Calculated properties

compound & system & functional & remark & energy of the conduction valley at 0.21 along Γ→Z above the CBM, undoped host [eV] & change on doping of the conduction-band valley energy at 0.21 from Γ to Z relative to EC [eV] & R-valley energy referenced to the CBM in the undoped host [eV] & Δ energy of the R conduction valley above the CBM, doped vs. undoped [eV] \\
\hline
InAlP2 in the P-4m2 structure with 12.5% Si occupancy of the In sublattice (1.4×10²¹ cm⁻³) & ordered alloy, neutral dopants in a periodic supercell, undoped r2SCAN lattice parameters, without SOC & LAK on r²SCAN geometries & not checked against measurements & 0.137 & 0.001 & 0.324 & -0.129 \\
InAlP2 (P-4m2) with Be on 6.25% of the In sites (6.8×10²⁰ cm⁻³) & ordered alloy, periodic array of neutral dopants, at the undoped r2SCAN lattice, no spin-orbit coupling & TASK on r²SCAN geometries & not checked against measurements & 0.108 & -0.028 & 0.103 & -0.026 \\
InAlP2 (P-4m2) with S replacing 3.12% of the P atoms, i.e. 6.8×10²⁰ S atoms per cm³ & ordered alloy, neutral dopants in a periodic supercell, undoped r2SCAN lattice parameters, without SOC & DFT-r2SCAN & not checked against measurements & 0.133 & -0.016 & 0.264 & -0.050 \\